Compound	Case	Functional	Remark	Result
the reaction HCOOH* → HCOO* + H* on Mo(321) precovered with 1.2 PhEt per nm²	1.67 nm² cell, PhEt: ethylbenzene	rev-vdW-DF2	this method missed its lab check on clean surfaces' barriers	activation energy from the adsorbed reactant 0.46 eV; reverse barrier height, E_b,rev, from products at infinite separation on the surface 1.82 eV
the reaction HCOOH* → COOH* + H* on Ir(211) precovered with 1.6 (Cp) per nm²	1.82 nm² cell	r2SCAN+rVV10//rev-vdW-DF2	the same calculation in rev-vdW-DF2 missed its lab check on clean surfaces' barriers	activation energy from the adsorbed reactant 0.12 eV; reverse barrier height, E_b,rev, from products at infinite separation on the surface 1.39 eV
Ru(acac)2(CO)2* → Ru(acac)(CO)2* + acac* step on Ru(10-15) with 10.6 B per 100 Å² preadsorbed	1.69 nm² cell, acac: acetylacetonate	rev-vdW-DF2	this method missed its lab check on clean surfaces' barriers; the surface itself rearranges; the barrier may be too high, as the path starts above the reactants' lowest state; the search may have missed a lower arrangement of the layer; DFT didn't follow the whole path	activation energy from the adsorbed reactant 0.62 eV
breakup of surface-bound CCHCHCCHC into adsorbed CCHCHC and CHC fragments on the (111) face of rhodium already carrying 4.0 CO per square nanometer	1.01 nm² cell	rev-vdW-DF2	this method missed its lab check on clean surfaces' barriers	activation energy from the adsorbed reactant 1.41 eV; reverse barrier height, E_b,rev, from products at infinite separation on the surface 1.11 eV; transition-state energy relative to that on the clean surface, both referenced to the gas phase 0.02 eV
the reaction CH3C(CH2)NH2* → CH2C(CH2)NH2* + H* on Al-terminated NiAl(100)	-	r2SCAN+rVV10//rev-vdW-DF2	the same calculation in rev-vdW-DF2 missed its lab check; a much lower path may exist	activation energy from the adsorbed reactant 1.42 eV; apparent activation energy relative to the gas-phase reactant -1.36 eV